At the RPBE on rescaled rev-vdW-DF2 geometries level, Ga_Ru in Ru(10-10) (site depth 0.7 Å) (remark: the same calculation in rev-vdW-DF2 missed its lab check on pure metals) shows a substitution energy of Ga for Ru (Ga referenced to gas-phase GaH3 minus 3/2 H2, Ru to solid Ru) of -2.33 eV and an energy of segregation from the corresponding site 4.6 Å deep to this site (negative if favorable) of -1.16 eV.
According to rev-vdW-DF2, Si-terminated PtSi(011) with one Si atom in the surface plane replaced by As (lattice constants ordered b < a < c) (remark: this method missed its lab check on pure metals) has a substitution energy of As for Si (As referenced to gas-phase AsH3 minus 3/2 H2, Si to solid Si) of -1.07 eV and an energy of segregation from the corresponding site 5.1 Å deep to this site (negative if favorable) of -1.40 eV.
At the BEEF-vdW on rescaled rev-vdW-DF2 geometries level, O in place of one Ta atom in the top plane of the Ta(110) surface (O relaxes off the site) (remark: the same calculation in rev-vdW-DF2 missed its lab check on pure metals; metastable, as the impurity lies lower away from the site) shows an incorporation energy of O in place of Ta (vs. gaseous H2O less H2 for O, crystalline Ta for the removed atom) of -1.19 eV and an energy of segregation from the corresponding site 4.6 Å deep to this site (negative if favorable) of -1.97 eV.
At the RPBE on rescaled rev-vdW-DF2 geometries level, Ru in place of one Al atom 4.1 Å below the Al/Co-terminated CoAl(110) surface (remark: the same calculation in rev-vdW-DF2 missed its lab check on pure metals; magnetic, but relaxed without spin) shows a substitution energy of Ru for Al relative to bulk Ru and bulk Al of 2.51 eV.
According to BEEF-vdW on rescaled rev-vdW-DF2 geometries, substitutional In at a lattice site 2.3 Å below the stepped Mo(321) surface (remark: the same calculation in rev-vdW-DF2 missed its lab check on pure metals) has a substitution energy of In for Mo (In referenced to gas-phase InH3 minus 3/2 H2, Mo to solid Mo) of -0.70 eV and an energy of segregation from the corresponding site 4.0 Å deep to this site (negative if favorable) of 0.23 eV.
According to rev-vdW-DF2, a single substitutional H impurity in the surface plane of Cu(111) (H sits at the side of the vacancy, whose formation is included) (remark: this method missed its lab check on pure metals; metastable, as the impurity lies lower away from the site) has a substitution energy (H taken from gaseous ½ H2, Cu returned to solid Cu) of 1.00 eV and an energy of segregation from the corresponding site 4.1 Å deep to this site (negative if favorable) of -0.29 eV.
At the RPBE on rescaled rev-vdW-DF2 geometries level, one Ta atom filling a single Ir vacancy 0.6 Å beneath the Si-terminated (011) facet of IrSi (lattice constants ordered b < a < c) (remark: the same calculation in rev-vdW-DF2 missed its lab check on pure metals) shows a substitution energy of Ta for Ir relative to bulk Ta and bulk Ir of 1.40 eV and an energy of segregation from the corresponding site 3.5 Å deep to this site (negative if favorable) of 0.64 eV.
At the RPBE on rescaled rev-vdW-DF2 geometries level, Cu_Ir in Ir(111) (site depth 4.4 Å) (remark: the same calculation in rev-vdW-DF2 missed its lab check on pure metals) shows a substitution energy of Cu for Ir relative to bulk Cu and bulk Ir of 0.60 eV.
At the BEEF-vdW on rescaled rev-vdW-DF2 geometries level, Sc in place of one Al atom in the top plane of the Al/Sc-terminated Al3Sc(111) surface (remark: the same calculation in rev-vdW-DF2 missed its lab check on pure metals) shows a substitution energy of Sc for Al relative to bulk Sc and bulk Al of 0.27 eV and an energy of segregation from the corresponding site 4.9 Å deep to this site (negative if favorable) of -0.51 eV.
At the RPBE on rescaled rev-vdW-DF2 geometries level, Cu in place of one W atom 5.1 Å below the Si-terminated tetragonal WSi2(112) surface (remark: the same calculation in rev-vdW-DF2 missed its lab check on pure metals) shows a substitution energy of Cu for W relative to bulk Cu and bulk W of 2.30 eV.
At the BEEF-vdW on rescaled rev-vdW-DF2 geometries level, one Pt atom filling a single Ta vacancy 4.2 Å beneath the Si-terminated (10-12) facet of TaSi2 (remark: the same calculation in rev-vdW-DF2 missed its lab check on pure metals) shows a substitution energy of Pt for Ta relative to bulk Pt and bulk Ta of 1.73 eV.
At the r²SCAN+rVV10 on rescaled rev-vdW-DF2 geometries level, substitutional W on one Si site 1.9 Å below the Si-terminated NbSi2(10-12) surface (remark: the same calculation in rev-vdW-DF2 missed its lab check on pure metals) shows a substitution energy of W for Si relative to bulk W and bulk Si of 2.20 eV and an energy of segregation from the corresponding site 4.1 Å deep to this site (negative if favorable) of -0.33 eV.